First-principles data

formula; system; functional; remark; BE(Al 2p3/2) relative to E_vac of the surface prior to adsorption (single-line experimental calibration) [eV]
bare a-Al2O3; "surface Al atom (bonded to 4 O; 2.4 Å below the adsorbate-free surface's top heavy atom) beside reacted ZrCl4 (split into Cl3Zr (on Al and O) and Cl (on Al)), θ = 0.90 nm⁻²"; PBEsol ΔSCF on r2SCAN+rVV10 geometries; "its lab check passed, but had no case like this; one small patch, and a learned potential made the glass; its calibration, in a metal, may not carry over; other products may be lower"; 80.18
bare, unpassivated (10-10) AlN; "surface Al atom (bonded to 3 N, and to N of the adsorbate; 0.1 Å above the adsorbate-free surface's top heavy atom) beside intact adsorbed SiH3(NMe2), θ = 1.08 nm⁻²"; r2SCAN ΔSCF on r2SCAN+rVV10 geometries; "its lab check passed, but had no case like this; its calibration, in a metal, may not carry over; at best metastable, as a reacted form is lower"; 77.92